crystal  symmetry  case  theory  remark  result
As1 Mg2 P3 Sn2  C2  Si-on-P substitution (Si_P) (site 1 of 2), 1 out of 12  DFT-r2SCAN  -  total spin magnetic moment of the cell 1 Bohr magnetons; maximum site-projected spin moment 0.348 Bohr magnetons
MgCo  Fd-3m  neutral N interstitial, 24-atom cell  DFT-r2SCAN  doubtful  total spin magnetic moment of the cell 20.16 Bohr magnetons
ilmenite-type ZnGeO₃  -  Pd-on-Zn substitution (Pd_Zn), 1 out of 8  DFT-r2SCAN  -  total spin magnetic moment of the cell 2 Bohr magnetons; maximum site-projected spin moment 1.350 Bohr magnetons
Cu1 In1 Te2  I-42d  Mn-on-Cu substitution (Mn_Cu), 1 out of 10  SOGGA11  doubtful: the moment doesn't fit the electron count, so bands are partly filled on this k-mesh  total spin magnetic moment of the cell 4.677 Bohr magnetons; maximum site-projected spin moment 4.107 Bohr magnetons
double perovskite Sr₂CoNbO₆  Fm-3m  neutral Sr vacancy (V_Sr), 40-atom host supercell  DFT-r2SCAN  -  total spin magnetic moment of the cell 18 Bohr magnetons; maximum site-projected spin moment 3.174 Bohr magnetons
MgZn6O7  I-4m2  Fe substituting for Zn (site 3 of 3), 16.7% Fe  DFT-PBEsol  doubtful: the moment doesn't fit the electron count, so bands are partly filled on this k-mesh  total spin magnetic moment of the cell 4.203 Bohr magnetons; maximum site-projected spin moment 3.415 Bohr magnetons
hexagonal LiO  P6₃/mmc  Ni-on-Li substitution (Ni_Li) (site 2 of 2), 1 out of 16  DFT-PBEsol  -  total spin magnetic moment of the cell 1 Bohr magnetons; maximum site-projected spin moment 0.666 Bohr magnetons
Ca1 F12 Sb2  C2  neutral F vacancy (V_F) (site 1 of 6), 45-atom host supercell  DFT (LDA)  -  total spin magnetic moment of the cell 1 Bohr magnetons; maximum site-projected spin moment 0.529 Bohr magnetons
Cs1 Rb1 S2  Imm2  neutral Rb vacancy (V_Rb), 32-atom host supercell  DFT-r2SCAN  -  total spin magnetic moment of the cell 0.994 Bohr magnetons; maximum site-projected spin moment 0.072 Bohr magnetons
L21 Co₂FeAl  -  Zn-on-Co substitution (Zn_Co), 1 out of 16  DFT-HSE06  doubtful  total spin magnetic moment of the cell 43 Bohr magnetons
1:2 ordered perovskite Ba₃CoTa₂O₉  -  Sn-on-Ta substitution (Sn_Ta), 1 out of 4  HSEsol  -  total spin magnetic moment of the cell 7 Bohr magnetons; maximum site-projected spin moment 3.136 Bohr magnetons
chalcopyrite MgSiAs2  I-42d  Nb substituting for Mg, 1 in 16  r2SCAN+D3(BJ)  -  total spin magnetic moment of the cell 3 Bohr magnetons; maximum site-projected spin moment 1.651 Bohr magnetons
Cd3 Li1 O4 Rb1  Cm  neutral Li on the Cd site (Li_Cd) (site 3 of 3), 27-atom host supercell  PBEsol+D3  -  total spin magnetic moment of the cell 1 Bohr magnetons; maximum site-projected spin moment 0.329 Bohr magnetons
InVO₄-I  -  Zr-on-In substitution (Zr_In) (site 2 of 2), 1 out of 4  DFT-PBEsol  -  total spin magnetic moment of the cell 1 Bohr magnetons; maximum site-projected spin moment 0.228 Bohr magnetons
Cl3 Mg1 Rb1  Pm-3m  Sb-on-Mg substitution (Sb_Mg), 1 out of 7  DFT-HSE06  -  total spin magnetic moment of the cell 1 Bohr magnetons
LaTeO4F  C2/m  neutral Te vacancy, 28-atom cell  DFT-PBEsol  -  total spin magnetic moment of the cell 2 Bohr magnetons; maximum site-projected spin moment 0.642 Bohr magnetons